## product complex for the gas-phase protonolysis reaction PtF6 + N2H4 → Pt(NH2NH)F5 + HF, spin triplet
r2SCAN-D4//ωB97X-D3(BJ) results
remark: not checked against measurements; strong spin-orbit coupling is left out
enthalpy at 298 K relative to the separated reactants: -319.2 kJ/mol

## reactant adduct of the vapor-phase abstraction step Ti(CH3)Cl3 + O → Ti(CH2)Cl3 + OH, spin triplet
r2SCAN-D4//ωB97X-D3(BJ) results
remark: not checked against measurements
enthalpy at 298 K relative to the separated reactants: -173.4 kJ/mol

## product complex of the gas-phase ligand exchange PtF6 + SiH3N(CH3)2 → Pt(N(CH3)2)F5 + SiH3F, spin triplet
PBE0-D3(BJ)//ωB97X-D3(BJ) results
remark: not checked against measurements; strong spin-orbit coupling is left out
enthalpy at 298 K relative to the separated reactants: -384.2 kJ/mol

## ligand-transfer intermediate in the gas-phase reaction TaHI4 + AlH3 → TaH2I3 + AlH2I, 2S+1 = 1, both reactant-side and product-side bonds present
PBE0-D3(BJ)//ωB97X-D3(BJ) results
remark: not checked against measurements
enthalpy at 298 K relative to the separated reactants: -131.3 kJ/mol

## post-reactive complex for InF3 + In(CH3)3 → In(CH3)F2 + In(CH3)2F (ligand exchange, gas phase), in the singlet electronic state
PBE0-D3(BJ)//ωB97X-D3(BJ) results
remark: not checked against measurements
enthalpy at 298 K relative to the separated reactants: -278.0 kJ/mol

## post-reactive complex for WOF4 + Al(C2H5)3 → WO(C2H5)F3 + Al(C2H5)2F (ligand exchange, gas phase), in the singlet electronic state
r2SCAN-D4//ωB97X-D3(BJ) results
remark: not checked against measurements
enthalpy at 298 K relative to the separated reactants: -175.4 kJ/mol

## RhCl(CO)2···PH3 precursor complex on the gas-phase protolysis pathway to Rh(PH2)(CO)2 + HCl, in the singlet electronic state
r2SCAN-D4//ωB97X-D3(BJ) results
remark: not checked against measurements
enthalpy at 298 K relative to the separated reactants: -143.2 kJ/mol

## reactant complex of the gas-phase reaction Hf(CH3)2Cp2 + HOSiH2OSiH2OH → Hf(OSiH2OSiH2OH)(CH3)2Cp + CpH, singlet; path: direct proton transfer from the second OH; second reactant: a molecular model of a pair of neighbouring silanols; surface modeled: silica
PW6B95-D3(BJ)//ωB97X-D3(BJ) results
remark: not checked against measurements
enthalpy at 298 K relative to the separated reactants: -29.6 kJ/mol

## the reactant complex of the gas-phase protolysis WOF4 + (CH3)2NNH2 → WO(CH3N(CH3)NH)F3 + HF, singlet
r2SCAN-D4//ωB97X-D3(BJ) results
remark: not checked against measurements
enthalpy at 298 K relative to the separated reactants: -105.3 kJ/mol

## the product complex of the gas-phase ligand exchange GeCl3CH2CH3 + Zn(C2H5)2 → GeCl2(CH2CH3)2 + Zn(C2H5)Cl, singlet
r2SCAN-D4//ωB97X-D3(BJ) results
remark: not checked against measurements
enthalpy at 298 K relative to the separated reactants: -131.7 kJ/mol

## reactant complex of the gas-phase abstraction Rh(EtCp)(chd) + Br → Rh(cyclo[C(CHCH3)CHCHCHCH])(chd) + HBr, doublet; chd: 1,3-cyclohexadiene
PW6B95-D3(BJ)//ωB97X-D3(BJ) results
remark: not checked against measurements
enthalpy at 298 K relative to the separated reactants: -111.1 kJ/mol

## entrance-channel complex for gas-phase formation of Ta(SiHBrCl)Br4 from TaBr5 and SiHCl by insertion, in the singlet electronic state
ωB97M-V//ωB97X-D3(BJ) results
remark: not checked against measurements
enthalpy at 298 K relative to the separated reactants: -104.7 kJ/mol

## WBr5···PH3 precursor complex on the gas-phase protolysis pathway to W(PH2)Br4 + HBr, calculated as a doublet
ωB97M-V//ωB97X-D3(BJ) results
remark: not checked against measurements; strong spin-orbit coupling is left out
enthalpy at 298 K relative to the separated reactants: -73.6 kJ/mol

## the reactant complex of the gas-phase abstraction Nb(CH3O)5 + O → Nb(CH3O)4(HCHO) + OH, triplet
PW6B95-D3(BJ)//ωB97X-D3(BJ) results
remark: not checked against measurements
enthalpy at 298 K relative to the separated reactants: -73.3 kJ/mol

## the reactant complex of the gas-phase oxidative addition Pt(acac)2 + CH3OH → PtH(CH3O)(acac)2, singlet; acac: acetylacetonate
PW6B95-D3(BJ)//ωB97X-D3(BJ) results
remark: not checked against measurements
enthalpy at 298 K relative to the separated reactants: -27.8 kJ/mol

## reactant complex of the gas-phase abstraction Mo((CH3)3CN)2(N(CH3)2)2 + CH3 → Mo(CH3C(CH2)(CH3)N)((CH3)3CN)(N(CH3)2)2 + CH4, calculated as a doublet
PW6B95-D3(BJ)//ωB97X-D3(BJ) results
remark: not checked against measurements
enthalpy at 298 K relative to the separated reactants: -10.0 kJ/mol

## product complex of the gas-phase ligand exchange Ru(acac)2(CO)2 + AlH3 → RuH(acac)(CO)2 + AlH2(acac), singlet; acac: acetylacetonate
PW6B95-D3(BJ)//ωB97X-D3(BJ) results
remark: not checked against measurements
enthalpy at 298 K relative to the separated reactants: -311.7 kJ/mol

## ligand-transfer intermediate in the gas-phase reaction TiBr4 + Ga(CH3)3 → Ti(CH3)Br3 + Ga(CH3)2Br, 2S+1 = 1, both reactant-side and product-side bonds present
PW6B95-D3(BJ)//ωB97X-D3(BJ) results
remark: not checked against measurements
enthalpy at 298 K relative to the separated reactants: -8.8 kJ/mol

## prereaction complex for gas-phase formation of RuH(SH)(CO)3 from Ru(CO)3 and H2S by oxidative addition (OA), in the singlet electronic state
r2SCAN-D4//ωB97X-D3(BJ) results
remark: not checked against measurements
enthalpy at 298 K relative to the separated reactants: -121.5 kJ/mol

## the product complex of the gas-phase ligand exchange YCl3 + SiH2I2 → YCl2I + SiH2ClI, singlet
r2SCAN-D4//ωB97X-D3(BJ) results
remark: not checked against measurements
enthalpy at 298 K relative to the separated reactants: -65.8 kJ/mol

## the reactant complex of the gas-phase abstraction Ga(C2H5)3 + F → Ga(CH3CH)(C2H5)2 + HF, doublet
PW6B95-D3(BJ)//ωB97X-D3(BJ) results
remark: not checked against measurements
enthalpy at 298 K relative to the separated reactants: -315.2 kJ/mol

## reactant complex of the gas-phase abstraction Ni(EtCp)2 + CH3 → Ni(cyclo[C(CHCH3)CHCHCHCH])(EtCp) + CH4, calculated as a doublet
r2SCAN-D4//ωB97X-D3(BJ) results
remark: not checked against measurements
enthalpy at 298 K relative to the separated reactants: -54.8 kJ/mol

## the reactant complex of the gas-phase abstraction Mo(PhEt)2 + CH3 → Mo(cyclo[C(CHCH3)CHCHCHCHCH])(PhEt) + CH4, doublet; PhEt: ethylbenzene
r2SCAN-D4//ωB97X-D3(BJ) results
remark: not checked against measurements
enthalpy at 298 K relative to the separated reactants: -4.3 kJ/mol

## Si(OCH3)(OH)3···H2O precursor complex on the gas-phase protolysis pathway to Si(OH)4 + CH3OH, in the singlet electronic state
r2SCAN-D4//ωB97X-D3(BJ) results
remark: not checked against measurements
enthalpy at 298 K relative to the separated reactants: -33.5 kJ/mol